First-principles data

MnGaGe (P4/nmm, tetragonal) by r2SCAN+DMFT at 600 K with a fixed double counting, paramagnetic => DMFT spectral gap in the paramagnetic state 0.0 eV, max. local √⟨m_z²⟩ (DMFT) 2.82 μB, largest persistent on-site moment along one axis in the paramagnetic DMFT solution 2.26 μB
La2Ni4AlSi3 (P-4m2), (001) surface, no spin by r²SCAN => surface energy per unit area 1.61 J m⁻²
CuMnCl3 (R-3) by derived from the RPA on the spins' coupling (on r2SCAN+U's orbitals) (remark: too small to rank the orders) => ΔE_RPA = E(FM) − E(lowest antiparallel order) 0.2 meV per magnetic atom
Cu3PSe4 (Pmn2_1, orthorhombic) by r²SCAN => energy released on O2 uptake 5.59 eV per molecule, first-step O2 uptake by mass 7.4 %
MgGaF5 (C222_1, orthorhombic) by the RPA on the volume (on r2SCAN's orbitals) => V_RPA 10.96 A^3/atom
(001) ScIr2B2 surface (I4/mmm, tetragonal) by r²SCAN => work function φ 2.06 eV
(310) Fe8Co surface (I4/mmm, tetragonal) by r²SCAN => work function φ 4.00 eV
Ca4N2S (Cmcm, orthorhombic) by r2SCAN+rVV10 => heat of formation -1.41 eV per atom
Mg4SiS6 (Cc, monoclinic) by r²SCAN => cell volume per atom 21.6 A^3/atom
(20-1) SiTeS surface (C2/m, monoclinic) by r²SCAN (remark: perhaps lowered by a distortion) => surface energy per unit area 0.04 J m⁻²
In3AlN4 (I-42m, tetragonal) by r²SCAN => heat of formation -0.45 eV per atom
BaSr2MgO4 (Cmmm, orthorhombic) by diffusion Monte Carlo on cohesion (with LDA's fixed nodes) => DMC atomization energy per atom 4.92 eV per atom